LDA run on BaMgAgGe2 (I-4m2) (remark: doubtful: it includes the strain energy of another functional's geometry) finished: ΔHf = -0.47 eV/atom